Calculated properties

When the gas-phase ion-pair formation e⁻ + BMe(OH)2 → B(OH)2⁺ + CH3⁻ + e⁻ is calculated with B2GP-PLYP-D3(BJ)//ωB97X-D3(BJ) (remark: not checked against measurements), the 0 K thermochemical threshold energy is 11.19 eV.

When the gas-phase dissociative electron attachment e⁻ + TiCpH3 → TiH3 + Cp⁻ is calculated with r2SCAN-D4//ωB97X-D3(BJ) (remark: not checked against measurements), the 0 K thermochemical threshold energy is 2.29 eV.

When the gas-phase dissociative electron attachment e⁻ + V(OiPr)3 → V(OiPr)2⁻ + OiPr is calculated with r2SCAN-D4//ωB97X-D3(BJ) (remark: not checked against measurements), the 0 K thermochemical threshold energy is 3.40 eV.

When the CH2Cl⁺ + F + 2e⁻ channel in electron ionization of gaseous CH2FCl is calculated with B2GP-PLYP-D3(BJ)//ωB97X-D3(BJ) (remark: this method's mean absolute error is over its lab check's limit), the 0 K thermochemical threshold energy is 13.30 eV.

We ran r2SCAN-D4//ωB97X-D3(BJ) on gas-phase negative ion formation via e⁻ + CF3OCHF2 → CF3OCF2⁻ + H (parent molecule: difluoromethyl trifluoromethyl ether) (remark: not checked against measurements) and found that its 0 K thermochemical threshold energy is 2.18 eV.

When the gas-phase dissociative electron attachment e⁻ + NbMe5 → NbMe4 + CH3⁻ is calculated with r2SCAN-D4//ωB97X-D3(BJ) (remark: not checked against measurements), the 0 K thermochemical threshold energy is 1.97 eV.

We ran B2GP-PLYP-D3(BJ)//ωB97X-D3(BJ) on the gas-phase ion-pair formation e⁻ + TaH2F → TaH2⁺ + F⁻ + e⁻ (remark: not checked against measurements) and found that its 0 K thermochemical threshold energy is 10.86 eV.

When the gas-phase ion-pair formation e⁻ + C2H5Br → C2H5⁺ + Br⁻ + e⁻ (parent molecule: bromoethane) is calculated with B2GP-PLYP-D3(BJ)//ωB97X-D3(BJ) (remark: not checked against measurements), the 0 K thermochemical threshold energy is 7.73 eV.

We ran CCSD(T)//ωB97X-D3(BJ) on the gas-phase dissociative electron attachment e⁻ + Si(iPr)F2 → Si(iPr)F⁻ + F (remark: not checked against measurements) and found that its 0 K thermochemical threshold energy is 4.69 eV.

We ran ωB97M-V//ωB97X-D3(BJ) on the gas-phase dissociative electron attachment e⁻ + Si(iPr)4 → Si(iPr)3⁻ + iPr (remark: not checked against measurements) and found that its 0 K thermochemical threshold energy is 2.43 eV.

We ran CCSD(T)//ωB97X-D3(BJ) on the gas-phase dissociative electron attachment e⁻ + Cl2 → Cl⁻ + Cl (parent molecule: chlorine) (remark: not checked against measurements) and found that its 0 K thermochemical threshold energy is -1.16 eV.

When the gas-phase dissociative ionization e⁻ + CH2=CMeCOOMe → CH3C(CH2)C(O)OCH2 + H⁺ + 2 e⁻ (parent molecule: methyl methacrylate) is calculated with r2SCAN-D4//ωB97X-D3(BJ) (remark: a structure keeps a stray imaginary mode), the 0 K thermochemical threshold energy is 17.54 eV.

When the gas-phase dissociative ionization e⁻ + YMe2 → YMe⁺ + CH3 + 2 e⁻ is calculated with CCSD(T)//ωB97X-D3(BJ) (remark: not checked against measurements), the 0 K thermochemical threshold energy is 8.46 eV.

When the gas-phase dissociative ionization e⁻ + Si(nBu)F2 → Si(nBu)F + F⁺ + 2 e⁻ is calculated with B2GP-PLYP-D3(BJ)//ωB97X-D3(BJ) (remark: not checked against measurements), the 0 K thermochemical threshold energy is 22.59 eV.

When the gas-phase ion-pair formation e⁻ + HfH → Hf⁺ + H⁻ + e⁻ is calculated with ωB97M-V//ωB97X-D3(BJ) (remark: not checked against measurements; includes a large, rough spin-orbit shift; spin-contaminated; an atom's spin-orbit lowering may be too small), the 0 K thermochemical threshold energy is 8.45 eV.

When the gas-phase dissociative electron attachment e⁻ + La(vinyl)Cl2 → LaCl2 + C2H3⁻ is calculated with PBE0-D3(BJ)//ωB97X-D3(BJ) (remark: not checked against measurements), the 0 K thermochemical threshold energy is 2.80 eV.

When the gas-phase dissociative electron attachment e⁻ + Te(SiMe3)Cl → Te(SiMe3)⁻ + Cl is calculated with ωB97M-V//ωB97X-D3(BJ) (remark: not checked against measurements), the 0 K thermochemical threshold energy is 0.46 eV.

We ran r2SCAN-D4//ωB97X-D3(BJ) on the electron-induced dipolar dissociation of gaseous AsCl2(NCO) into Cl⁻ and AsCl(NCO)⁺ (remark: not checked against measurements) and found that its 0 K thermochemical threshold energy is 7.98 eV.

When the gas-phase ion-pair formation e⁻ + GaCl2(OPh) → GaCl2⁻ + OPh⁺ + e⁻ is calculated with r2SCAN-D4//ωB97X-D3(BJ) (remark: not checked against measurements), the 0 K thermochemical threshold energy is 8.53 eV.

When the gas-phase dissociative ionization e⁻ + Hguan → (CH3)2NC(NH)NCH(CH3)2⁺ (rearranged) + iPr + 2 e⁻ (parent molecule: N,N'-diisopropyl-N'',N''-dimethylguanidine) is calculated with PBE0-D3(BJ)//ωB97X-D3(BJ), the 0 K thermochemical threshold energy is 8.66 eV.

We ran PBE0-D3(BJ)//ωB97X-D3(BJ) on the gas-phase dissociative electron attachment e⁻ + HfMe(NMe2)2 → Hf(NMe2)2 + CH3⁻ (remark: not checked against measurements) and found that its 0 K thermochemical threshold energy is 3.13 eV.

When the gas-phase dissociative ionization e⁻ + In(NH3) → In + NH3⁺ + 2 e⁻ is calculated with ωB97M-V//ωB97X-D3(BJ) (remark: not checked against measurements), the 0 K thermochemical threshold energy is 10.36 eV.

When the gas-phase dissociative electron attachment e⁻ + TaCl4(OAc) → TaCl3(OAc) + Cl⁻ is calculated with PBE0-D3(BJ)//ωB97X-D3(BJ) (remark: not checked against measurements), the 0 K thermochemical threshold energy is 0.33 eV.

We ran B2GP-PLYP-D3(BJ)//ωB97X-D3(BJ) on the gas-phase dissociative electron attachment e⁻ + HfPhCl3 → HfCl3⁻ + Ph (remark: not checked against measurements) and found that its 0 K thermochemical threshold energy is 2.66 eV.

We ran r2SCAN-D4//ωB97X-D3(BJ) on dissociative electron attachment to gas-phase LuBr yielding Br⁻ and Lu (remark: not checked against measurements; includes a large, rough spin-orbit shift; an atom's spin-orbit lowering may be too small) and found that its 0 K thermochemical threshold energy is 1.46 eV.

We ran B2GP-PLYP-D3(BJ)//ωB97X-D3(BJ) on the dissociative attachment process e + NbBr5 → Br⁻ + NbBr4 in the gas phase (remark: not checked against measurements) and found that its 0 K thermochemical threshold energy is -0.84 eV.

When the gas-phase dissociative electron attachment e⁻ + SiF2(NEtMe) → SiF(NEtMe) + F⁻ is calculated with r2SCAN-D4//ωB97X-D3(BJ) (remark: not checked against measurements), the 0 K thermochemical threshold energy is 1.43 eV.

When the gas-phase dissociative electron attachment e⁻ + GeH(OMe)3 → GeH(OMe)2⁻ + OCH3 is calculated with r2SCAN-D4//ωB97X-D3(BJ) (remark: not checked against measurements), the 0 K thermochemical threshold energy is 1.57 eV.

We ran PBE0-D3(BJ)//ωB97X-D3(BJ) on the gas-phase dissociative electron attachment e⁻ + Ru(MeCp)(dmpd) → Ru(dmpd) + MeCp⁻ (dmpd: 2,4-dimethylpentadienyl) (remark: not checked against measurements) and found that its 0 K thermochemical threshold energy is 3.67 eV.

We ran PBE0-D3(BJ)//ωB97X-D3(BJ) on the neutral Cl loss channel in DEA to gaseous InCl(NH3) leaving In(NH3)⁻ as a loosely bound complex (remark: not checked against measurements) and found that its 0 K thermochemical threshold energy is 4.28 eV.

We ran PBE0-D3(BJ)//ωB97X-D3(BJ) on the gas-phase DEA process e⁻ + Mn(OH) → Mn + OH⁻ (remark: not checked against measurements) and found that its 0 K thermochemical threshold energy is 1.86 eV.

We ran CCSD(T)//ωB97X-D3(BJ) on dissociative electron capture by P(NH2)2 in the gas phase giving P(NH2) + NH2⁻ (remark: not checked against measurements; a ground state's spin is unsure) and found that its 0 K thermochemical threshold energy is 2.54 eV.